Simulation summary

| Crystal | Space group | System | Method | Remark | Substitution energy E$_{sub}$ [eV] |
|---|---|---|---|---|---|
| LaYAl2O6 | R32 | Sc substituting for Y, 1 in 4 | MACE-MPA-0 (machine-learned potential) | - | 1.1 |
| indium aluminum oxide InAlO$_{2}$ | P6$_{3}$/mmc | Pt at the In position, 1 out of 8 | DFT-PBE | doubtful: it includes the strain energy of another functional's geometry | 0.0 |
| titanium tantalum carbide TiTaC$_{2}$ | R-3m | P at the C position, 1 out of 14 | vdW-DF-C09 | doubtful: it includes the strain energy of another functional's geometry | 1.6 |
| Ge$_{3}$Si$_{3}$Sn$_{2}$ | P3m1 | As at the Ge position (site 3 of 3), 1 out of 12 | DFT-PBEsol | - | -0.1 |
| As$_{6}$B$_{5}$Ga | Cm | Si at the As position (site 5 of 6), 1 out of 18 | DFT-PBE | - | 0.1 |
| LiAgCl2 | C2/m | Na substituting for Li, 1 in 8 | DFT-r2SCAN | doubtful: it includes the strain energy of another functional's geometry | -0.1 |
| barium yttrium copper oxide Ba$_{2}$YCu$_{3}$O$_{8}$ | P4/mmm | Eu at the Ba position, 1 out of 4 | DFT-PBE | - | -1.4 |
| ThTi$_{2}$O$_{6}$ (thorium titanate) | C2/c | Mn at the Ti position, 1 out of 8 | DFT-r2SCAN | - | 3.9 |
| cobalt hafnium silicide Co$_{2}$HfSi$_{2}$ | I4/mmm | Ge at the Si position, 1 out of 10 | PET-OMat-S (machine-learned potential) | - | 0.9 |
| CGeSi$_{2}$ | P3m1 | Sb at the Si position (3-fold site), 1 out of 18 | PET-OMat-S (machine-learned potential) | - | 1.2 |
| cubic Cu$_{5}$Lu | - | Zn at the Cu position (6-fold site), 1 out of 20 | rev-vdW-DF2 | doubtful: it includes the strain energy of another functional's geometry | -0.2 |
| GeSi | P1 | Al at the Si position (site 5 of 5), 1 out of 15 | DFT-r2SCAN | doubtful: the k-mesh, or the interpolation on it, may be too coarse | 0.3 |
| titanium niobium carbide TiNbC$_{2}$ | R-3m | N at the C position, 1 out of 14 | PET-OMat-S (machine-learned potential) | - | -1.4 |
| famatinite Cu$_{3}$S$_{4}$Sb | - | W at the Sb position, 1 out of 4 | PET-MAD-S 1.6 (machine-learned potential) | - | -0.9 |
| L1₁-ordered CuPt | - | Zn at the Pt position, 1 out of 16 | PET-OMat-S (machine-learned potential) | - | -0.2 |
| demicheleite-(I) (bismuth thioiodide) | - | Cl at the I position, 1 out of 8 | r2SCAN+D3(BJ) | - | -0.5 |
| tungsten molybdenum telluride WMoTe$_{4}$ | P-6m2 | Sb at the Te position (next to 3 Mo), 1 out of 16 | SevenNet-l3i5 (machine-learned potential) | doubtful: it includes the strain energy of another functional's geometry | 0.7 |
| magnesium mercury sulfide MgHgS$_{2}$ | R3m | Al at the Hg position, +1.5% biaxial strain in the (0001) plane (cubic {111}), 1 in 7 substituted | PET-OMAD-S (machine-learned potential) | - | -1.8 |
| TiN (titanium(III) nitride) | I4/mmm | Nb at the Ti position, +2.25% (001) epitaxial strain, dopant fraction 1/16 | PET-OMat-S (machine-learned potential) | - | 1.6 |
| C$_{3}$NTi$_{4}$ | Pm-3m | Cl at the C position, 1 out of 12 | DFT (LDA) | doubtful: it includes the strain energy of another functional's geometry | 0.6 |
| InAl3AsSb3 | R3m | Cd substituting for In, 1 in 4 | DFT-PBEsol | - | 0.3 |
| ZnI$_{2}$ (zinc(II) iodide) | - | Se at the I position in a sheet, 1 out of 24 | DFT-r2SCAN | - | 1.4 |
| Ge$_{5}$SiSn$_{2}$ | P3m1 | P at the Sn position (next to 1 Ge and 3 Si), 1 out of 8 | DFT-PBE | doubtful | 0.3 |
| CIn$_{2}$O | P3m1 | Cl at the O position, 1 out of 9 | DFT-PBE | - | 2.0 |
| CsCl-type ruthenium monosilicide | - | Ge at the Si position, 1 out of 16 | DFT-r2SCAN | - | 0.9 |
| PbSb2Te4 | - | In substituting for Pb in a sheet, 1 in 4 | SevenNet-0 (machine-learned potential) | - | 0.1 |
| CNTi$_{2}$ | P4/mmm | Sn at the Ti position (next to 4 C and 2 N), 1 out of 16 | MACE-MPA-0 (machine-learned potential) | - | 5.9 |
| intermetallic PtNi$_{3}$Al$_{4}$ | C2/m | Pb at the Pt position, 1 out of 4 | PET-MAD-S 1.6 (machine-learned potential) | - | 4.9 |
| ZrGeO$_{4}$ (zirconium orthogermanate) | F222 | N at the O position (3-fold site), ε$_{biaxial}$ = +1.5%, strain plane (110) in the ordered-cell basis, doping level 1/20 | DFT (LDA) | - | 5.4 |
| intermetallic TiNbAl$_{6}$ | P4/mmm | Cd at the Al position (next to 8 Al and 4 Nb), 1 out of 24 | rev-vdW-DF2 | doubtful: it includes the strain energy of another functional's geometry | 1.4 |
| iron nickel boride FeNiB | Amm2 | Pt at the Ni position (site 2 of 3), 1 out of 8 | DFT-PBE | - | 0.5 |
| TiSiC2 | P3m1 | P substituting for C (site 2 of 8), 1 in 24 | DFT (LDA) | doubtful: it includes the strain energy of another functional's geometry | 0.0 |